Simulation summary

RPBE gives Zr2Ti2NbWN6 [P3m1] (1/1 superlattice) a density of states within about 0.4 eV of the Fermi level of 0.430 states/eV per atom.
SevenNet-l3i5 (machine-learned potential) predicts that Co4NiPtCu2 [P2/m] (1/1 superlattice) has a bulk modulus of 205 GPa.
LAK gives ordered Hf0.25Zr0.25Ti0.5Si [Pm] (1/1 superlattice) a calculated band gap of 0.00 eV.
PBEsol predicts that In4AlGaAs4Sb2 [P3m1] (2/2 superlattice) has a density of 5.355 g/cm³, a mean distance to the nearest neighbour of 2.577 Å, a lattice constant a of 4.323 Å, a lattice constant c of 42.12 Å, a mean distance from Al to its 4 nearest neighbours of 2.601 Å and a mean distance from Ga to its 4 nearest neighbours of 2.598 Å.